DFT results

- AbbA BccB → AbbA CaaC sliding transition in GaSe-type In₂SeTe bilayers with Te faces at the interface (Se-In-In-Te below, Te-In-In-Se above), stacking listed bottom to top, anions in uppercase: r2SCAN+rVV10 (remark: not checked against measurements) energy of a shear domain wall (Frenkel-Kontorova model) 0.630 eV/nm, energy of a tensile domain wall (Frenkel-Kontorova model) 1.047 eV/nm, width of a tensile domain wall (Frenkel-Kontorova model) 6.20 nm
- free-standing (001) slab of polar orthorhombic (Pca21) HfO₂ with 6 cation layers, polar axis along c, 1×2 supercell (52 Å²) with 2 OH⁻ adsorbed on the positive surface and 2 H⁺ on the negative surface, 2 Lu substituting for Hf and 1 oxygen vacancy, dopants in the outermost cation layer of the negative polar surface: r2SCAN+rVV10 (remark: not checked against measurements) mean effective coordination number of Lu 5.4
- the product complex of the gas-phase protolysis Al(N(CH3)2)3 + HBr → Al(N(CH3)2)2Br + HN(CH3)2, singlet: PW6B95-D3(BJ)//ωB97X-D3(BJ) (remark: not checked against measurements) enthalpy at 298 K relative to the separated reactants -206.2 kJ/mol
- MnCl2(10-14), reaction Mn* + 2 Cl* + CH3OH(g) → Mn vacancy + MnCl(OCH3)(g) + HCl(g) at a top Mn atom (originally bonded to 5 Cl), 1.58 nm² cell: rev-vdW-DF2//r2SCAN+rVV10 (remark: r2SCAN+rVV10 missed its lab check on which materials etch) overall reaction energy per atom removed 3.01 eV
- bare, unpassivated (1̄11) surface of the monoclinic polymorph of ZrO₂, C atom (bonded to 3 H and C; one of 2 alike) of intact adsorbed AlMe2(OiPr), adsorbate coverage of 0.75 per nm²: HSE06 ΔSCF on r2SCAN+rVV10 geometries (remark: not checked against measurements) core-level C 1s binding-energy shift (relative to C bonded to 3 H and C in gaseous AlMe2(OiPr)) -0.53 eV
- amorphous In-Zn oxide (In:Zn = 1:5), Zn atom (bonded to 4 O; 3.96 Å from the defect) at an O vacancy (charge 0; the missing O was bonded to 4 Zn; nearest metals Zn at 1.7 Å, Zn at 1.7 Å, Zn at 1.8 Å, Zn at 2.4 Å and Zn at 3.2 Å): HSE06 on r2SCAN geometries (remark: such values missed their lab check; a learned potential made the glass) quadrupole coupling C_Q of ⁶⁷Zn 12.2 MHz
- Pb/NiSi(010) (single adatom, clean surface, Pnma setting with b shortest): r2SCAN+rVV10 (remark: the thin slab distorts; the surface is metastable, as it has a lower form) distance to the nearest Si atom (at the easiest hop's saddle) 2.68 Å, height above the clean surface's outermost atom (at the easiest hop's saddle) 1.99 Å, Bader charge (at the easiest hop's saddle) 0.37 e, magnitude of its Hirshfeld spin moment (at the easiest hop's saddle) 0.00 μB
- GaN, F–Cd complex (F_N–Cd_Ga), charge 0, spin 1/2, about C1 symmetry, nucleus: Ga with 3 N at 1.94 to 1.96 Å, with the most spin: PBEsol on HSE06 geometries (remark: this charge is never the stable one; the isotropic part lacks core polarization) isotropic ⁶⁹Ga hyperfine coupling a 1353 MHz, axial ⁶⁹Ga hyperfine coupling b (A∥ = a + 2b) 61.7 MHz